crystal	space group	case	functional	remark	CBM depth below vacuum [eV]
MoWSeS₂Te	-	2D sheet	DFT (PBE)	doubtful	4.52
ZnGeN2	R3m	(11-20) surface, 9.5 Å film	DFT (PBEsol)	-	5.10
γ-copper(I) bromide(110) surface	F-43m	11.8 Å thick film	revPBE+U	doubtful: the cells may differ in a second way, such as a distortion that only some of them made, so their differences needn't come from the stated change	3.87
6R-PbI2	R-3m	sheet, 4 layers	HSE06 hybrid DFT	-	3.65
orthorhombic sodium tantalate(001) surface	Pnma	10.9 Å thick film	r2SCAN meta-GGA	-	3.21
Hg₃S₂Te(11-20) surface	P3m1	4.4 Å thick film	HSE06 hybrid DFT	-	3.81
CdMg₃Sn₄O₈	-	2D sheet	r2SCAN meta-GGA	doubtful	3.54
Sr2HfO4	Pbam	(010) surface, 5.2 Å film	PBE0@PBE	-	1.02
InAlN2	I-42d	(110) surface, 4.9 Å film	HSE06 hybrid DFT	-	3.85
Hg2SeTe	P3m1	(11-20) surface, 9.1 Å film	HSEsol	-	4.56
Al₂NP(11-20) surface	R3m	6.9 Å thick film	DFT (PBE)	-	3.93
AlBN₂(11-20) surface	R3m	4.3 Å thick film	DFT-LDA	-	4.18
ordered In₀.₅Ga₀.₅Se	P3m1	2D sheet, 4 ML	optB86b-vdW	doubtful	5.19
GeBi₂Se₂Te₂	R3m	2D sheet, 1-layer slab	DFT-LDA	doubtful	5.11
PbSb₂Te₄	R-3m	2D sheet, 2 ML	r2SCAN+rVV10	-	4.33
TiCdCl₆	-	2D sheet	DFT-LDA	-	6.02